{"formula": "perovskite KTaO3", "case": "(001) film at 0% biaxial strain, space group Pm-3m, pseudocubic axes a ≤ b", "xc": "PBEsol on r²SCAN+rVV10 geometries", "remark": "not checked against measurements", "mean Born effective charge of O along a [e]": -3.30, "mean Born effective charge of O along b [e]": -3.30, "mean Born effective charge of O along c [e]": -3.30}
{"formula": "otherwise hydrogen-terminated Si(001) 2x1 surface with rebonded SB-type steps", "case": "reaction PH3(g) → PH2* + H* (dissociative adsorption) at two neighbouring rebonded atoms at a step's foot (bare Ge and bare Ge), lateral cell area of 4.73 nm²", "xc": "HSE06-D3(BJ)//r²SCAN+rVV10", "remark": "r2SCAN+rVV10 missed its lab check on barriers", "activation barrier (from the adsorbed state) [eV]": 0.26, "transition-state energy (relative to the separated reactants) [eV]": -0.84, "reverse barrier [eV]": 1.27}
{"formula": "amorphous InGaZnO₄ quenched at 3 K/ps", "case": "O atom (bonded to 1 In, 1 Ga and 2 Zn; to 1 Ga and 2 Zn without the defect; 3.00 Å from the defect) at an O vacancy (charge 0; the missing O was bonded to 2 Ga and 2 Zn; nearest metals Ga at 1.5 Å, Zn at 1.8 Å, Zn at 1.9 Å, Ga at 2.4 Å and Zn at 3.5 Å)", "xc": "r2SCAN meta-GGA", "remark": "not checked against measurements; a learned potential made the glass; with the core hole its sign may differ", "initial-state O 1s binding-energy shift (relative to its element's mean in the defect-free film) [eV]": -0.22, "initial-state O 1s binding-energy shift (relative to the same atom without the defect) [eV]": 0.13}
{"formula": "gaseous Rh(N2)⁺", "case": "triplet, cation of: (dinitrogen)rhodium", "xc": "ωB97X-D3(BJ)", "harmonic wavenumber (mode 1 of 4 in ascending order) [cm-1]": 224, "harmonic wavenumber (mode 2 of 4 in ascending order) [cm-1]": 225, "harmonic wavenumber (mode 3 of 4 in ascending order) [cm-1]": 245, "harmonic wavenumber (mode 4 of 4 in ascending order) [cm-1]": 2497}
{"formula": "ZrO2", "sg": "P42/nmc", "case": "tetragonal structure, in shear on (010) along [001], other stresses relaxed", "xc": "r2SCAN meta-GGA", "true shear stress (at 1.4% shear strain) [GPa]": 0.41, "true shear stress (at 2.4% shear strain) [GPa]": 0.62, "true shear stress (at 3% shear strain) [GPa]": 0.67, "true shear stress (at 3.5% shear strain) [GPa]": 0.72, "true shear stress (at 4.4% shear strain) [GPa]": 0.78, "true shear stress (at 5.2% shear strain) [GPa]": 0.83}
{"formula": "P-doped amorphous SiO2 (PSG) with eight Si atoms for every P atom (simulation cell Si₃₂P₄O₇₄)", "case": "one Ne atom, lowest-energy site in one cell, centered 2.96 Å from the nearest atom of the pristine glass, shortest contact Ne–O 2.96 Å", "xc": "rev-vdW-DF2 on r²SCAN+rVV10 geometries", "remark": "not checked against measurements; the glass is a bond-switching model", "solution energy (from the free gas, negative if bound) [eV]": -0.11}
{"formula": "amorphous 4:1:1 indium-gallium-zinc oxide", "case": "O atom (bonded to 2 In and 2 Zn at 2.04 to 2.26 Å), defect-free, melt-quenched sample 3", "xc": "LAK on r²SCAN geometries", "remark": "such values missed their lab check; a learned potential made the glass", "quadrupole coupling C_Q of ¹⁷O [MHz]": -2.15}
{"formula": "adsorbed Ir(CF₃C(O)CC(CF₃)O) on Ir(211)", "xc": "RPBE//rev-vdW-DF2", "remark": "the same calculation in rev-vdW-DF2 missed its lab check", "formation energy (against Ir(s), H2O(g), CH4(g), HF(g) and H2(g)) [eV]": 11.60}